Calculated properties

Task: estimate the HSE06+D3(BJ) result for monoclinic BrCl2I6Sc3 (space group Cm).
Answer: Hill-averaged shear modulus GH 3.51 GPa, modulus of elasticity (Hill average) 9.36 GPa, maximum zone-centre vibrational frequency of the computational cell 435.9 1/cm, mixing energy relative to ScBrI2 and ScClI2 in the Cm structure 0.136 meV per atom and ν (Hill average) 0.333

Q: What does PET-OMat-S (machine-learned potential) give for tetragonal La2O2Zn (space group I4/mmm)?
A: The Hill-averaged shear modulus GH is 24.00 GPa, the modulus of elasticity (Hill average) is 61.70 GPa, the elastic stiffness c11 is 95.26 GPa, the elastic stiffness c12 is 41.74 GPa, the elastic stiffness c13 is 29.45 GPa and the elastic stiffness c33 is 57.93 GPa.

Task: estimate the SevenNet-l3i5+D3(BJ) (machine-learned potential) result for monoclinic As3GaIn4Sb2 (space group Cm).
Answer: Hill-averaged shear modulus GH 17.75 GPa, modulus of elasticity (Hill average) 47.55 GPa, ν (Hill average) 0.339, estimated Vickers hardness (empirical correlation) 2.681 GPa, polycrystalline longitudinal sound velocity 3.620 km s⁻¹ and vt (polycrystal) 1.786 km s⁻¹

Q: What does PET-OMat-S (machine-learned potential) give for orthorhombic Mn5Si (space group Cmmm)?
A: The Hill-averaged shear modulus GH is 88.42 GPa, the modulus of elasticity (Hill average) is 227.8 GPa, the ν (Hill average) is 0.288, the polycrystalline longitudinal sound velocity is 6.244 km s⁻¹, the vt (polycrystal) is 3.406 km s⁻¹ and the Debye temperature ΘD from the average sound velocity is 508.6 K.